First-principles data

With HISS, we obtain for zirconium substituting for vanadium in TiVCl6 in C2/m, #12 (1 out of 4) a calculated widest gap near the Fermi level of 1.938 eV, a calculated gap between filled and empty levels of 1.938 eV, a net spin moment of the cell of 1 μB and a largest spin moment on one atom of 2.454 μB. Calculations on iodine substituting for selenium in TaMo3S6Se2 in P-6m2, #187 (1 out of 8) with PBEsol+DMFT yield a largest lasting moment of a d shell in the paramagnet of 0.048 μB and a largest instantaneous moment of a d shell of 1.741 μB.